formula  space group  system  theory  remark  result  expt.
tetragonal GdVO<sub>4</sub>  I4<sub>1</sub>/amd  Si<sub>V</sub> defect, 1 out of 6  r2SCAN  -  theoretical width of the largest electronic gap close to E<sub>F</sub> 2.991 eV; theoretical energy gap between occupied and unoccupied states 0.231 eV  -
monoclinic Ti<sub>2</sub>Nb<sub>2</sub>C<sub>3</sub> (001) surface  C2/m  slab thickness = 5.3 Å  PBEsol  -  electron work function 3.57 eV  -
hexagonal Be<sub>2</sub>Hf  P6/mmm  -  r2SCAN  -  lattice parameter a 3.778 angstrom; lattice constant c 3.169 angstrom; crystallographic density D<sub>x</sub> 8.330 g/cm^3; average nearest-neighbour interatomic distance 2.353 angstrom; shortest interatomic distance 2.181 angstrom  a = 3.787, c = 3.159 Å (AlB2 type), density = 8.322 g/cm³ (X-ray density)
HfSnPt2Se8  P-1  Sb substituting for Sn, 1 in 4  HISS  -  N(E) within ~0.4 eV of E<sub>F</sub> 0.131 states/eV per atom  -
trigonal AuCu<sub>2</sub>Sn<sub>3</sub>  P-3m1  -  PBEsol  -  N(E) within ~0.4 eV of E<sub>F</sub> 0.322 states/eV per atom  -
tetragonal Cu<sub>3</sub>AsS<sub>4</sub>  I-42m  In<sub>Cu</sub> defect (site 1 of 2), 1 out of 12  TM  doubtful: it includes the strain energy of another functional's geometry  substitution energy E<sub>sub</sub> 0.24 eV  -
tetragonal YbGa<sub>2</sub>Al<sub>2</sub>  I4/mmm  -  PBEsol  -  N(E) within ~0.4 eV of E<sub>F</sub> 1.165 states/eV per atom  -
rhombohedral SnSe<sub>2</sub>  R-3m  two-dimensional (2D) nanosheet, N = 3 layers  HSE06+D3  -  average nearest-neighbour interatomic distance 2.699 angstrom; distance between the outermost atomic planes 16.11 angstrom; mean layer spacing 6.495 angstrom  -
CdZrF6  Fm-3m  (001) surface, 16.9 Å film  r2SCAN+rVV10  -  conduction band minimum below the vacuum level 3.78 eV  -
monoclinic Hf<sub>3</sub>SnSe<sub>6</sub>Te<sub>2</sub>  Cm  two-dimensional (2D) nanosheet, N = 2 layers  r2SCAN+D3(BJ)  doubtful  electron work function 5.56 eV  -
rhombohedral Sn<sub>2</sub>HfSiO<sub>6</sub>  R3  Sn<sub>i</sub><sup>0</sup> defect, supercell size: 40 atoms  HSE06  -  theoretical width of the largest electronic gap close to E<sub>F</sub> 1.298 eV; theoretical energy gap between occupied and unoccupied states 0.513 eV; largest local spin magnetic moment μ<sub>spin</sub> 0.222 μB  -
tetragonal MgZr<sub>2</sub>Mo  P4/mmm  H<sub>i</sub><sup>0</sup> defect, 32-atom simulation cell, with respect to the elemental phases  r2SCAN  -  formation enthalpy -0.53 eV  -
orthorhombic CrAs<sub>2</sub>  Pnn2  Ge<sub>As</sub> defect, 1 out of 24  HSE06  -  theoretical energy gap between occupied and unoccupied states 0.000 eV; total spin magnetic moment of the cell 0.999 μB; largest local spin magnetic moment μ<sub>spin</sub> 3.357 μB  -
Fr2Pd3Te4  Fmmm  (110) surface, 6.0 Å film  HSE06  -  theoretical E<sub>g</sub> (direct) 0.467 eV  -
Mg2YAu2  I4/mmm  -  WC  -  N(E) within ~0.2 eV of E<sub>F</sub> 0.524 states/eV per atom  -
tetragonal ordered RuGe<sub>0.2</sub>Si<sub>0.8</sub> (110) surface  P4/mmm  slab thickness = 8.3 Å  r2SCAN  -  average nearest-neighbour interatomic distance 2.479 angstrom; film thickness (nucleus to nucleus) 6.860 angstrom; shortest interatomic distance 2.420 angstrom  -